Simulation summary

amorphous InGaZnO4 of low density (5.24 g/cm³), O atom (bonded to 1 In and 2 Zn; 3.76 Å from the defect) at an O vacancy (charge +2; the missing O was bonded to 1 In, 1 Ga and 1 Zn; nearest metals In at 2.6 Å, Zn at 2.9 Å and Zn at 3.4 Å) | HSE06 on r²SCAN geometries (remark: such values missed their lab check; a learned potential made the glass; includes a lasting rearrangement of the glass) | C_Q (e²qQ/h) of ¹⁷O 5.61 MHz